First-principles data

LaY2Zn4Si4 in Immm, orthorhombic by DFT (r2SCAN) -> real part ε_1 of the complex permittivity for 633 nm light 3.9, imaginary part of the dielectric function at 633 nm 18
BaSrLaWO6 in P222, orthorhombic by r²SCAN+U -> average volume of barium atoms by Bader partitioning 23.5 Å³, average volume of strontium atoms by Bader partitioning 17.6 Å³, average volume of lanthanum atoms by Bader partitioning 17.8 Å³, average volume of tungsten atoms by Bader partitioning 9.7 Å³, average volume of oxygen atoms by Bader partitioning 14.6 Å³
Co2Fe3Ti(PO4)6 in R3 by r²SCAN+U -> magnetisation μ_0M 0.054 T
FeCoB in Pmma, orthorhombic by DFT (r2SCAN) -> Fe 3d PDOS at E_F (states/eV/Fe atom) 0.71, Co 3d PDOS at E_F (states/eV/Co atom) 0.53, B 2p PDOS at E_F (states/eV/B atom) 0.11